Relaxed structures from a DFT study of interstitial Pd in MgZnO2 (Pmc21)

They can include metastable forms and reference structures, such as a clean host or a free molecule. Learned potentials proposed many of the starting structures, and made any amorphous part.

A periodic cell (Mg16O32PdZn16), relaxed in r2SCAN with forces of up to 0.17 eV/Å left:
65
Lattice="-6.5291 5.614 5.1527 -6.5291 5.614 -5.1527 -6.5291 -5.614 5.1527" pbc="T T T"
Mg -6.546 4.674 -2.589
Mg -9.737 4.701 -2.534
O -8.144 3.745 -1.994
O -4.931 3.767 -2.013
O -9.756 6.569 -1.922
Zn -11.397 3.711 -0.107
Mg -3.335 0.914 -0.039
Mg -9.818 0.974 -0.028
Zn -8.207 3.772 -0.025
Zn -4.987 3.756 -0.039
Mg -9.847 6.566 0.041
Zn -11.446 9.389 0.003
Mg -6.568 1.127 0.466
O -11.441 1.873 0.583
O -4.825 1.932 0.645
O -9.851 4.691 0.606
O -6.587 4.689 0.617
O -11.487 7.498 0.58
O -13.058 10.335 0.607
O -8.3 1.946 0.656
Pd -13.605 4.273 1.544
Mg -9.894 -0.88 2.544
Zn -14.667 1.907 2.537
Zn -11.5 1.991 2.583
Zn -8.315 1.97 2.62
Zn -4.782 1.957 2.604
Mg -16.243 4.663 2.551
Mg -9.842 4.653 2.58
Mg -6.52 4.666 2.585
Zn -14.61 7.435 2.597
Zn -11.52 7.48 2.589
Mg -6.53 -0.947 2.753
O -8.278 -1.898 2.939
O -6.55 1.076 2.891
O -4.815 -1.918 2.997
O -9.868 6.526 3.148
O -13.073 0.928 3.162
O -9.865 0.954 3.21
O -8.174 3.826 3.197
O -4.852 3.82 3.179
O -16.276 6.519 3.167
O -11.323 3.741 3.45
O -14.636 3.765 3.36
O -13.047 6.721 3.566
Mg -12.923 4.805 3.736
O -6.498 -0.845 4.817
Zn -8.47 -2 4.872
Mg -6.556 1.071 4.946
Mg -13.085 0.929 5.131
Mg -6.558 -4.638 5.172
Mg -9.8 0.941 5.174
Zn -8.154 3.777 5.176
Zn -14.774 3.694 5.425
Zn -11.286 3.637 5.472
O -8.247 -3.807 5.674
O -9.893 -0.933 5.712
O -8.158 1.88 5.73
O -14.714 1.798 5.754
O -11.456 1.758 5.789
O -16.366 4.741 5.75
O -13.046 4.715 5.756
O -9.741 4.732 5.827
Zn -14.717 1.77 7.73
Zn -11.414 1.783 7.766
O -13.073 0.914 8.363

A periodic cell (Mg40O80PdZn40), relaxed in r2SCAN with forces of up to 0.13 eV/Å left:
161
Lattice="13.0582 0 0 6.5291 5.614 -10.3053 6.5291 11.228 5.1527" pbc="T T T"
Mg 6.533 4.693 -7.752
Zn 17.992 7.51 -7.804
Zn 8.119 7.59 -7.752
Mg 16.388 10.271 -7.763
Mg 9.782 4.686 -7.724
Mg 13.053 4.688 -7.693
Mg 16.328 4.683 -7.715
Zn 11.421 7.489 -7.706
Zn 14.686 7.489 -7.719
Mg 9.804 10.273 -7.701
Mg 13.088 10.27 -7.728
O 9.755 6.568 -7.164
O 16.359 6.575 -7.157
O 14.74 9.385 -7.156
O 6.531 6.56 -7.128
O 13.058 6.557 -7.075
O 11.455 9.384 -7.137
O 13.071 12.146 -7.142
O 16.35 12.133 -7.124
O 22.85 12.147 -7.097
O 18.007 9.386 -6.959
O 8.308 9.347 -6.873
O 19.634 12.313 -6.774
Mg 19.761 10.394 -6.605
Zn 4.905 3.747 -5.17
Zn 8.138 3.741 -5.176
Mg 6.534 6.567 -5.159
Mg 9.783 6.57 -5.204
Mg 16.343 6.578 -5.192
Zn 11.466 9.384 -5.162
Zn 14.707 9.385 -5.179
Mg 13.068 12.191 -5.167
Mg 16.323 12.207 -5.151
Zn 14.679 14.986 -5.165
Zn 17.934 14.989 -5.161
Zn 21.214 14.98 -5.15
Zn 24.486 14.989 -5.163
Zn 11.447 3.779 -5.078
Zn 14.662 3.781 -5.066
Mg 13.061 6.578 -5.072
Mg 22.875 12.215 -5.122
Zn 17.872 9.316 -4.953
Zn 8.387 9.263 -4.887
Mg 19.593 12.372 -4.79
O 6.523 4.705 -4.55
O 9.758 4.714 -4.609
O 16.349 4.722 -4.584
O 11.387 7.505 -4.603
O 14.734 7.508 -4.604
O 19.638 10.334 -4.591
O 11.458 13.11 -4.569
O 14.685 13.102 -4.581
O 13.056 15.948 -4.57
O 8.163 7.406 -4.475
O 17.967 7.445 -4.511
O 13.09 10.325 -4.545
O 16.311 10.35 -4.496
O 17.873 13.153 -4.456
O 16.308 15.928 -4.547
O 19.576 15.91 -4.521
O 22.845 15.898 -4.535
O 13.052 4.717 -4.443
O 9.892 10.372 -4.441
O 21.311 13.151 -4.441
Zn 11.408 1.788 -2.661
Mg 9.721 4.685 -2.658
Zn 14.692 1.822 -2.633
Zn 4.889 1.87 -2.552
Zn 8.132 1.86 -2.583
Mg 6.51 4.656 -2.583
Mg 16.353 4.67 -2.622
Zn 11.384 7.527 -2.621
Zn 14.737 7.525 -2.62
Mg 13.071 10.274 -2.571
Mg 19.609 10.265 -2.576
Zn 11.45 13.121 -2.584
Zn 14.669 13.117 -2.595
Zn 8.165 7.443 -2.487
Zn 17.954 7.452 -2.515
Mg 9.841 10.318 -2.483
Mg 16.313 10.305 -2.527
Zn 17.883 13.169 -2.471
Zn 21.288 13.172 -2.46
Mg 13.056 4.667 -2.383
O 11.311 3.687 -2.192
O 14.78 3.686 -2.126
O 13.06 6.667 -2.118
O 19.588 12.165 -2.076
O 8.13 3.744 -2.009
O 4.897 3.754 -1.977
O 9.815 6.519 -1.952
O 8.187 9.368 -2.013
O 11.447 9.38 -1.951
O 14.703 9.383 -1.964
O 17.966 9.372 -2.022
O 13.059 12.146 -1.971
O 11.439 15.003 -2.002
O 14.676 14.994 -2.009
O 6.526 6.514 -1.929
O 16.312 6.524 -1.945
O 9.836 12.181 -1.915
O 16.283 12.164 -1.943
O 17.947 15.041 -1.933
O 21.219 15.047 -1.923
Zn 11.095 3.579 -0.291
O 13.107 4.725 -0.29
Zn 14.761 3.699 -0.111
Mg 13.057 6.648 -0.131
Mg 19.587 12.176 -0.072
Mg 3.253 0.947 -0.002
Mg 6.492 0.935 0.012
Mg 9.717 0.884 -0.037
Mg 13.042 0.972 -0.046
Zn 4.866 3.739 0.011
Zn 8.063 3.705 -0.022
Mg 6.525 6.555 0.04
Mg 9.817 6.55 0.02
Mg 16.289 6.552 0.03
Zn 17.952 9.342 -0.01
Zn 8.178 9.352 0.005
Zn 11.445 9.352 0.031
Zn 14.682 9.351 0.02
Mg 9.817 12.196 0.043
Mg 13.052 12.185 -0.001
Mg 16.293 12.182 0.015
O 11.343 1.772 0.499
O 17.956 13.067 0.508
O 21.208 13.073 0.525
O 8.125 1.833 0.588
O 1.625 1.857 0.57
O 4.877 1.857 0.6
O 3.243 4.682 0.636
O 6.485 4.687 0.617
O 9.671 4.668 0.559
O 8.172 7.471 0.579
O 11.447 7.473 0.618
O 14.664 7.473 0.631
O 17.937 7.468 0.587
O 9.801 10.309 0.598
O 13.065 10.321 0.622
O 16.328 10.299 0.586
O 19.589 10.307 0.552
O 11.441 13.106 0.611
O 14.673 13.097 0.587
Pd 12.479 4.251 1.542
Mg 6.533 10.255 2.539
Zn 11.513 7.413 2.612
Zn 4.893 7.473 2.584
Zn 8.193 7.47 2.578
Zn 14.663 7.472 2.622
Mg 9.806 10.242 2.575
Mg 16.319 10.244 2.556
Mg 13.055 10.264 2.591
O 8.16 9.356 3.145
O 17.96 9.363 3.146
O 16.29 12.114 3.142
O 19.579 12.125 3.134
O 11.431 9.338 3.164
O 14.694 9.374 3.174
O 9.795 12.113 3.17
O 13.043 12.133 3.198

A periodic cell (Mg40O80PdZn40, charge +1, atomic moments summing to 0.9 μB), relaxed in r2SCAN:
161
Lattice="13.0582 0 0 6.5291 5.614 -10.3053 6.5291 11.228 5.1527" pbc="T T T"
Mg 16.325 10.275 -7.755
Mg 6.513 4.645 -7.746
Mg 12.984 4.661 -7.735
Mg 16.297 4.686 -7.72
Zn 14.695 7.501 -7.736
Zn 17.943 7.508 -7.735
Zn 11.543 7.624 -7.747
Zn 8.079 7.655 -7.733
Mg 9.802 10.304 -7.705
Mg 13.106 10.349 -7.737
Mg 19.549 10.356 -7.725
Pd 9.148 5.305 -7.194
O 6.52 6.545 -7.134
O 13.063 6.538 -7.13
O 16.322 6.554 -7.126
O 14.7 9.386 -7.141
O 17.953 9.39 -7.141
O 11.488 9.5 -7.129
O 21.17 9.506 -7.116
O 13.101 12.209 -7.1
O 16.328 12.153 -7.144
O 19.552 12.214 -7.084
O 22.856 12.184 -7.113
O 9.856 7.151 -6.939
Zn 14.6 15.03 -5.256
Zn 18.056 15.041 -5.273
Zn 8.169 3.747 -5.154
Zn 11.404 3.772 -5.221
Zn 14.682 3.763 -5.153
Mg 6.545 6.587 -5.155
Mg 13.072 6.596 -5.156
Mg 16.331 6.587 -5.157
Zn 11.451 9.416 -5.159
Zn 14.69 9.367 -5.152
Zn 17.972 9.363 -5.152
Mg 16.34 12.141 -5.198
Zn 21.244 14.997 -5.155
Zn 24.459 14.992 -5.162
Zn 4.88 3.754 -5.148
Zn 8.155 9.418 -5.139
Mg 13.105 12.235 -5.139
Mg 19.551 12.243 -5.12
Mg 22.858 12.206 -5.146
Mg 9.827 6.728 -5.002
O 6.54 4.698 -4.583
O 13.031 4.71 -4.583
O 16.315 4.716 -4.551
O 9.798 4.753 -4.578
O 14.706 7.492 -4.564
O 17.964 7.486 -4.568
O 11.453 13.113 -4.555
O 21.21 13.117 -4.551
O 16.324 15.826 -4.625
O 13.037 15.948 -4.563
O 19.606 15.953 -4.559
O 8.124 7.545 -4.518
O 11.506 7.556 -4.501
O 9.805 10.338 -4.532
O 16.333 10.312 -4.547
O 13.097 10.371 -4.527
O 19.562 10.371 -4.525
O 14.801 13.161 -4.477
O 17.861 13.182 -4.452
O 22.854 15.953 -4.54
Mg 16.363 14.391 -3.265
Zn 8.169 1.875 -2.588
Zn 11.438 1.884 -2.597
Mg 6.523 4.66 -2.597
Mg 9.798 4.651 -2.59
Mg 13.06 4.663 -2.603
Mg 16.321 4.677 -2.573
Zn 14.704 7.495 -2.578
Zn 17.949 7.492 -2.581
Mg 13.023 10.201 -2.571
Mg 19.63 10.213 -2.567
Mg 9.8 10.273 -2.563
Mg 16.339 10.263 -2.583
Zn 11.384 13.116 -2.572
Zn 21.275 13.13 -2.567
Zn 4.88 1.879 -2.538
Zn 14.715 1.886 -2.536
Zn 8.146 7.476 -2.541
Zn 11.454 7.475 -2.529
Zn 14.514 12.806 -2.501
Zn 18.187 12.909 -2.437
O 14.636 14.734 -2.079
O 17.923 14.83 -2.059
O 4.894 3.768 -1.989
O 8.16 3.756 -2.016
O 11.432 3.759 -2.006
O 14.689 3.773 -1.985
O 6.512 6.525 -1.981
O 9.798 6.519 -2.009
O 13.088 6.525 -1.972
O 16.327 6.547 -1.962
O 8.191 9.345 -1.966
O 11.404 9.345 -1.958
O 14.698 9.388 -1.985
O 17.968 9.379 -1.98
O 9.797 12.145 -1.957
O 16.346 12.197 -2.023
O 11.405 14.992 -1.99
O 21.182 15.003 -1.995
O 12.92 12.043 -1.901
O 19.747 12.046 -1.889
Mg 6.545 0.984 -0.013
Mg 9.801 0.978 -0.015
Mg 13.056 0.986 -0.004
Zn 4.898 3.762 0.003
Zn 8.16 3.759 -0.017
Zn 11.436 3.759 -0.011
Zn 14.694 3.769 0.003
Mg 6.522 6.577 -0.017
Mg 9.799 6.565 -0.036
Mg 13.077 6.578 -0.01
Mg 16.328 6.574 0.013
Zn 8.179 9.365 0.014
Zn 11.419 9.367 0.02
Zn 14.699 9.359 0.006
Zn 17.964 9.359 0.01
Mg 9.798 12.198 0.011
Mg 16.335 12.198 -0.008
Mg 3.268 0.924 0.08
Mg 13.022 12.174 0.066
Mg 19.638 12.177 0.079
O 17.973 13.105 0.549
O 1.633 1.88 0.6
O 4.91 1.87 0.587
O 8.172 1.881 0.579
O 11.427 1.881 0.584
O 3.269 4.702 0.621
O 6.541 4.713 0.597
O 9.797 4.703 0.582
O 13.054 4.716 0.61
O 8.17 7.469 0.554
O 11.427 7.468 0.557
O 14.697 7.483 0.604
O 17.961 7.481 0.6
O 9.797 10.331 0.619
O 13.065 10.298 0.61
O 16.33 10.33 0.581
O 19.595 10.3 0.616
O 11.412 13.111 0.622
O 14.69 13.088 0.555
O 21.248 13.119 0.625
Zn 8.182 7.497 2.523
Zn 11.415 7.494 2.526
Zn 4.907 7.494 2.59
Zn 14.688 7.497 2.595
Mg 9.793 10.303 2.581
Mg 13.085 10.282 2.563
Mg 16.326 10.287 2.556
Mg 19.568 10.284 2.571
O 8.154 9.376 3.113
O 11.437 9.379 3.102
O 14.705 9.386 3.168
O 17.946 9.383 3.164
O 9.795 12.147 3.245
O 13.065 12.152 3.164
O 16.334 12.159 3.16
O 19.593 12.155 3.171

A periodic cell (Mg40O80PdZn40, charge +1, atomic moments summing to 0.9 μB), relaxed in r2SCAN:
161
Lattice="13.0582 0 0 6.5291 5.614 -10.3053 6.5291 11.228 5.1527" pbc="T T T"
Zn 10.664 7.717 -8.157
Zn 14.909 7.431 -7.776
Mg 13.045 10.37 -7.776
Mg 6.527 4.639 -7.725
Mg 9.789 4.643 -7.745
Mg 13.106 4.594 -7.697
Mg 16.331 4.631 -7.714
Zn 8.008 7.508 -7.727
Zn 18.003 7.509 -7.738
Mg 16.309 10.291 -7.719
Mg 19.552 10.304 -7.742
Mg 9.688 10.421 -7.708
O 14.659 9.355 -7.158
O 21.188 9.386 -7.154
O 11.313 9.519 -7.154
O 6.505 6.503 -7.1
O 9.652 6.522 -7.119
O 16.465 6.504 -7.115
O 17.94 9.385 -7.147
O 13.053 12.187 -7.114
O 16.313 12.157 -7.126
O 19.567 12.161 -7.131
O 22.817 12.243 -7.101
O 13.628 6.217 -6.769
Pd 12.579 7.905 -6.8
Zn 4.885 3.75 -5.16
Zn 8.161 3.745 -5.163
Zn 14.692 3.705 -5.179
Mg 9.81 6.561 -5.15
Mg 16.346 6.567 -5.155
Mg 16.318 12.201 -5.15
Mg 19.567 12.195 -5.154
Zn 14.68 14.975 -5.157
Zn 17.955 14.986 -5.158
Zn 11.422 3.72 -5.133
Mg 6.535 6.563 -5.133
Zn 14.683 9.348 -5.13
Zn 8.126 9.36 -5.147
Zn 17.939 9.357 -5.148
Mg 13.056 12.212 -5.142
Mg 22.833 12.224 -5.129
Zn 21.195 14.996 -5.137
Zn 24.474 14.982 -5.137
Zn 11.39 9.429 -5.017
Mg 13.22 6.406 -4.815
O 6.529 4.691 -4.561
O 9.796 4.697 -4.553
O 16.302 4.696 -4.562
O 11.489 7.447 -4.599
O 8.181 7.48 -4.577
O 17.971 7.482 -4.556
O 16.31 10.323 -4.562
O 19.567 10.319 -4.558
O 11.42 13.098 -4.557
O 14.69 13.102 -4.561
O 17.945 13.111 -4.561
O 21.19 13.106 -4.572
O 16.318 15.939 -4.564
O 14.78 7.51 -4.453
O 9.751 10.331 -4.54
O 13.057 10.332 -4.543
O 13.057 15.935 -4.547
O 22.838 15.931 -4.539
O 19.562 15.968 -4.512
O 13.065 4.537 -4.41
Zn 4.888 1.877 -2.607
Zn 8.154 1.875 -2.581
Zn 11.416 1.857 -2.578
Zn 14.668 1.864 -2.633
Mg 9.786 4.647 -2.583
Mg 6.534 4.663 -2.6
Mg 16.306 4.661 -2.599
Zn 8.157 7.482 -2.587
Zn 11.427 7.465 -2.555
Zn 17.95 7.487 -2.575
Mg 9.77 10.258 -2.556
Mg 13.067 10.282 -2.564
Mg 16.32 10.284 -2.582
Mg 19.564 10.261 -2.584
Zn 21.216 13.038 -2.583
Zn 11.425 13.085 -2.564
Zn 14.692 13.095 -2.57
Zn 17.95 13.105 -2.569
Mg 13.052 4.566 -2.464
Zn 14.75 7.515 -2.486
O 4.891 3.769 -2.043
O 8.152 3.757 -1.984
O 6.531 6.532 -1.99
O 9.799 6.528 -1.991
O 13.078 6.501 -2.026
O 11.429 9.347 -2.033
O 8.137 9.354 -1.997
O 14.691 9.393 -1.958
O 17.936 9.362 -1.983
O 9.802 12.117 -1.982
O 13.064 12.143 -1.974
O 16.324 12.149 -1.972
O 19.565 12.126 -1.983
O 21.258 14.891 -1.999
O 11.436 14.959 -1.99
O 14.696 14.975 -1.996
O 17.957 14.998 -1.972
O 11.385 3.727 -1.949
O 14.722 3.715 -1.95
O 16.347 6.509 -1.934
Mg 3.189 0.892 -0.168
Zn 4.889 3.844 -0.091
Mg 9.797 0.948 -0.013
Mg 6.502 0.981 -0.003
Mg 13.052 0.955 -0.009
Zn 11.394 3.741 0.024
Zn 14.696 3.746 0.017
Zn 8.156 3.753 -0.005
Mg 6.525 6.598 -0.025
Mg 9.786 6.57 -0.009
Mg 13.061 6.569 -0.025
Mg 16.324 6.584 0.023
Zn 8.139 9.353 -0.007
Zn 11.436 9.351 -0.025
Zn 14.685 9.379 0.028
Zn 17.941 9.362 0.008
Mg 9.796 12.168 -0.011
Mg 13.055 12.196 -0.007
Mg 16.312 12.178 0
Mg 19.572 12.168 -0.015
O 4.793 1.903 0.406
O 9.795 10.28 0.549
O 1.652 1.853 0.596
O 8.155 1.862 0.589
O 11.428 1.859 0.587
O 3.259 4.704 0.642
O 6.516 4.718 0.577
O 9.773 4.705 0.62
O 13.049 4.697 0.585
O 8.159 7.471 0.584
O 11.43 7.466 0.563
O 14.678 7.48 0.584
O 17.956 7.478 0.605
O 13.041 10.32 0.598
O 16.316 10.311 0.618
O 19.577 10.302 0.605
O 11.419 13.092 0.567
O 14.686 13.094 0.587
O 17.944 13.063 0.592
O 21.214 13.051 0.557
Mg 9.787 10.237 2.511
Zn 4.891 7.527 2.594
Zn 8.16 7.502 2.573
Zn 11.411 7.495 2.562
Zn 14.643 7.541 2.582
Mg 6.523 10.281 2.575
Mg 13.036 10.301 2.57
Mg 16.309 10.283 2.587
O 9.775 12.115 3.06
O 8.158 9.378 3.158
O 11.417 9.373 3.156
O 14.661 9.407 3.177
O 17.947 9.398 3.18
O 13.042 12.167 3.184
O 16.309 12.151 3.181
O 19.586 12.152 3.181

A periodic cell (Mg16O32PdZn16, charge +1, atomic moments summing to 0.9 μB), relaxed in r2SCAN with forces of up to 0.14 eV/Å left:
65
Lattice="-6.5291 5.614 5.1527 -6.5291 5.614 -5.1527 -6.5291 -5.614 5.1527" pbc="T T T"
Mg -9.779 4.689 -2.565
Mg -6.491 4.622 -2.532
O -8.156 3.746 -2.025
O -4.865 3.72 -1.974
O -9.987 6.441 -1.698
Mg -3.279 0.926 -0.171
Zn -8.169 3.7 -0.05
Mg -9.784 0.976 0.016
Mg -6.494 0.976 0.011
Zn -11.448 3.707 0.006
Zn -4.849 3.726 -0.001
Zn -11.422 9.349 0.004
Mg -9.933 6.441 0.339
O -11.479 1.812 0.551
O -8.139 1.835 0.593
O -4.825 1.841 0.59
O -6.521 4.586 0.557
O -13.067 4.691 0.597
O -11.514 7.51 0.637
O -13.045 10.379 0.588
O -9.793 4.546 0.661
Pd -13.935 1.446 1.738
Mg -6.518 4.525 2.488
Mg -9.823 -0.929 2.575
Mg -6.469 -0.918 2.6
Zn -4.916 1.844 2.572
Zn -11.406 1.855 2.602
Zn -8.152 1.86 2.571
Mg -9.78 4.54 2.606
Mg -13.067 4.644 2.58
Zn -14.693 7.471 2.579
Zn -11.508 7.484 2.602
O -8.148 -1.808 3.017
O -9.836 6.472 2.97
O -4.875 -1.864 3.179
O -9.776 0.928 3.161
O -6.538 0.935 3.193
O -11.448 3.728 3.167
O -8.129 3.727 3.212
O -4.861 3.735 3.163
O -13.083 6.51 3.206
O -16.335 6.554 3.204
O -14.719 3.893 3.319
O -12.934 0.832 3.412
Zn -15.158 2.099 3.621
Mg -6.373 -4.756 4.723
O -8.104 -3.757 5.036
Zn -8.149 -1.798 5.035
Mg -9.775 0.965 5.12
Zn -11.398 3.757 5.143
Mg -6.559 0.962 5.153
Zn -8.146 3.753 5.201
Mg -13.027 0.913 5.385
Zn -14.655 3.938 5.394
O -14.763 1.895 5.637
O -9.755 -0.913 5.741
O -11.37 1.892 5.708
O -8.171 1.869 5.753
O -16.374 4.731 5.776
O -12.969 4.741 5.8
O -9.774 4.742 5.751
Mg -9.802 -0.899 7.713
Zn -11.329 1.935 7.652
Zn -14.718 1.895 7.772
O -13.016 0.863 7.942

A periodic cell (Mg40O80PdZn40, charge +1, atomic moments summing to 0.9 μB), relaxed in r2SCAN:
161
Lattice="13.0582 0 0 6.5291 5.614 -10.3053 6.5291 11.228 5.1527" pbc="T T T"
Pd 18.712 7.04 -8.56
Mg 6.555 4.605 -7.72
Mg 9.796 4.65 -7.732
Mg 13.063 4.657 -7.736
Mg 16.338 4.691 -7.725
Zn 8.204 7.484 -7.727
Zn 11.423 7.492 -7.735
Zn 14.631 7.485 -7.738
Mg 9.784 10.276 -7.746
Mg 13.061 10.275 -7.734
Mg 16.296 10.341 -7.73
Mg 19.575 10.265 -7.706
O 11.422 9.375 -7.164
O 9.807 6.53 -7.147
O 13.031 6.531 -7.135
O 14.706 9.364 -7.136
O 21.213 9.357 -7.143
O 13.045 12.148 -7.148
O 19.585 12.139 -7.118
O 22.845 12.141 -7.143
O 16.3 12.184 -7.109
O 17.915 9.542 -6.954
O 6.676 6.433 -6.924
O 16.122 6.466 -6.872
Zn 17.473 7.746 -6.699
Zn 8.143 3.743 -5.171
Zn 14.681 3.724 -5.204
Zn 11.416 3.754 -5.165
Mg 9.776 6.582 -5.177
Mg 13.017 6.579 -5.171
Zn 11.418 9.362 -5.169
Mg 13.044 12.198 -5.174
Mg 22.856 12.2 -5.167
Zn 14.691 14.975 -5.166
Zn 24.477 14.999 -5.188
Zn 4.891 3.711 -5.143
Zn 8.174 9.363 -5.145
Zn 14.665 9.363 -5.139
Mg 16.302 12.22 -5.137
Mg 19.609 12.221 -5.143
Zn 17.96 14.967 -5.134
Zn 21.238 14.986 -5.15
Mg 6.546 6.533 -4.999
Mg 16.161 6.449 -4.852
Zn 17.968 9.576 -4.894
O 17.877 7.503 -4.667
O 9.767 4.714 -4.597
O 13.074 4.706 -4.593
O 11.398 7.484 -4.571
O 9.8 10.325 -4.575
O 13.038 10.328 -4.568
O 11.426 13.127 -4.592
O 14.662 13.111 -4.569
O 17.956 13.08 -4.553
O 21.239 13.112 -4.563
O 16.315 15.919 -4.556
O 19.597 15.927 -4.556
O 13.054 15.991 -4.584
O 22.87 15.969 -4.55
O 16.309 4.582 -4.458
O 6.509 4.653 -4.499
O 8.166 7.495 -4.54
O 14.597 7.509 -4.494
O 16.252 10.356 -4.492
O 19.656 10.365 -4.474
Zn 14.77 1.889 -2.693
Zn 4.905 1.842 -2.58
Zn 8.126 1.873 -2.621
Zn 11.394 1.885 -2.585
Mg 9.768 4.67 -2.634
Mg 13.062 4.66 -2.629
Zn 8.181 7.491 -2.562
Zn 11.41 7.474 -2.582
Zn 17.933 7.48 -2.563
Mg 9.812 10.27 -2.608
Mg 13.032 10.278 -2.597
Zn 11.42 13.114 -2.604
Zn 14.686 13.076 -2.574
Zn 17.964 13.1 -2.553
Zn 21.228 13.098 -2.564
Mg 6.522 4.616 -2.54
Mg 16.312 4.575 -2.501
Zn 14.607 7.505 -2.511
Mg 16.273 10.298 -2.523
Mg 19.623 10.309 -2.491
O 11.412 3.8 -2.098
O 16.294 6.507 -2.058
O 17.941 9.365 -2.082
O 4.9 3.716 -1.952
O 8.173 3.742 -1.981
O 14.648 3.716 -1.975
O 6.505 6.528 -2.028
O 9.784 6.518 -1.968
O 8.193 9.364 -2.005
O 11.423 9.353 -1.989
O 14.652 9.377 -1.97
O 9.812 12.135 -2.009
O 13.039 12.143 -1.991
O 16.32 12.161 -1.961
O 11.427 14.989 -1.981
O 14.705 14.954 -2.004
O 17.96 14.992 -2.003
O 21.238 14.992 -2.024
O 13.023 6.503 -1.947
O 19.596 12.176 -1.933
Mg 13.221 0.871 -0.423
Mg 9.764 0.938 -0.144
O 11.481 1.85 -0.074
Zn 11.42 3.808 -0.115
Zn 17.926 9.326 -0.066
Mg 3.295 0.945 0.001
Mg 6.543 0.956 0.002
Zn 4.905 3.736 0.027
Zn 8.182 3.739 0
Zn 14.65 3.722 0.01
Mg 13.034 6.548 0.021
Mg 16.297 6.548 -0.045
Mg 6.529 6.559 -0.029
Mg 9.796 6.562 -0.003
Zn 8.206 9.33 -0.031
Zn 11.428 9.348 0.003
Zn 14.652 9.351 0.016
Mg 9.816 12.157 -0.045
Mg 13.047 12.167 -0.02
Mg 16.312 12.194 0.012
Mg 19.58 12.184 0.059
O 1.613 1.816 0.544
O 17.936 7.447 0.53
O 19.58 10.245 0.463
O 16.319 10.287 0.535
O 21.258 13.08 0.506
O 4.911 1.856 0.589
O 8.197 1.851 0.595
O 3.24 4.679 0.574
O 6.546 4.693 0.594
O 9.815 4.688 0.615
O 13.03 4.673 0.631
O 8.156 7.455 0.574
O 11.416 7.468 0.605
O 14.679 7.455 0.567
O 9.797 10.301 0.604
O 13.044 10.307 0.621
O 11.425 13.06 0.589
O 14.663 13.091 0.554
O 17.935 13.11 0.564
Mg 6.52 10.179 2.417
Zn 4.878 7.466 2.536
Mg 16.312 10.236 2.506
Zn 8.145 7.488 2.567
Zn 11.424 7.492 2.595
Zn 14.68 7.472 2.568
Mg 9.791 10.268 2.575
Mg 13.056 10.268 2.594
O 19.64 12.084 2.827
O 16.272 12.107 3.049
O 8.141 9.374 3.147
O 17.952 9.357 3.119
O 11.42 9.37 3.179
O 14.694 9.351 3.157
O 9.79 12.138 3.184
O 13.059 12.14 3.19

A periodic cell (Mg16O32PdZn16, charge +3, atomic moments summing to 1 μB), relaxed in r2SCAN with forces of up to 0.10 eV/Å left:
65
Lattice="-6.5291 5.614 5.1527 -6.5291 5.614 -5.1527 -6.5291 -5.614 5.1527" pbc="T T T"
Mg -6.472 4.668 -2.47
O -8.153 3.748 -2.05
O -9.804 6.456 -2.016
O -4.881 3.718 -1.923
Mg -9.813 0.921 -0.109
Mg -6.554 0.946 -0.019
Mg -3.271 0.866 -0.004
Zn -4.921 3.617 0.047
Zn -11.447 3.771 -0.032
Zn -8.184 3.775 -0.039
Mg -13.044 6.519 0.023
Mg -9.785 6.552 -0.039
Zn -11.366 9.293 0.088
O -11.418 1.869 0.471
O -8.201 1.869 0.464
O -4.907 1.728 0.615
O -13.098 4.64 0.598
O -6.54 4.633 0.636
O -9.812 4.681 0.557
O -11.419 7.422 0.621
O -12.9 10.383 0.712
Zn -11.565 1.819 2.402
Zn -8.067 1.764 2.393
Mg -9.858 4.711 2.487
Mg -3.291 -1.019 2.559
Zn -14.692 1.791 2.586
Zn -4.913 1.789 2.59
Mg -13.123 4.604 2.557
Mg -6.577 4.573 2.603
Zn -11.404 7.468 2.601
Mg -6.609 -0.968 2.687
Mg -9.816 -0.934 2.659
Mg -16.369 4.394 2.73
Zn -14.6 7.478 2.723
O -16.341 6.432 2.962
O -4.936 -1.887 3.114
O -8.219 -1.898 3.22
O -13.041 0.913 3.231
O -6.569 0.904 3.221
O -9.814 1.063 3.183
O -11.45 3.709 3.203
O -13.038 6.46 3.176
O -9.801 6.491 3.201
O -8.309 3.626 3.264
O -5.002 3.644 3.265
O -14.672 3.654 3.253
Pd -9.801 2.681 4.391
Mg -6.527 -4.667 5.109
Zn -8.185 -1.998 5.188
Mg -13.04 0.9 5.182
Zn -14.783 3.681 5.23
Zn -11.8 3.848 5.241
Zn -7.852 3.776 5.445
O -9.813 4.436 5.637
O -11.311 1.886 5.663
O -8.166 -3.883 5.762
O -14.67 1.809 5.762
O -8.159 1.843 5.804
O -16.338 4.735 5.809
O -9.815 -1.178 5.918
O -13.253 4.763 5.88
Mg -9.748 0.69 6.003
Zn -14.742 1.856 7.738
Zn -11.517 1.865 7.832
O -13.088 0.85 8.288
